Within r2SCAN-D4//ωB97X-D3(BJ), the gas-phase electron-impact dissociative ionization e + TiH2 → TiH⁺ + H + 2e (remark: not checked against measurements) is found to have an Eth (thermochemical, 0 K) of 9.44 eV.
the gas-phase ion-pair dissociation e⁻ + SbH2(NCO) → SbH(NCO)⁺ + H⁻ + e⁻ was studied in r2SCAN-D4//ωB97X-D3(BJ) (remark: not checked against measurements), where its Eth (thermochemical, 0 K) equals 10.27 eV.
Within B2GP-PLYP-D3(BJ)//ωB97X-D3(BJ), the gas-phase dissociative ionization e⁻ + SnH2(thf) → SnH2 + THF⁺ + 2 e⁻ (thf: tetrahydrofuran) (remark: not checked against measurements) is found to have an Eth (thermochemical, 0 K) of 10.08 eV.
the gas-phase DEA channel CrO(OH) + e⁻ → CrO⁻ + OH was studied in PBE0-D3(BJ)//ωB97X-D3(BJ) (remark: not checked against measurements; a ground state's spin is unsure), where its Eth (thermochemical, 0 K) equals 3.22 eV.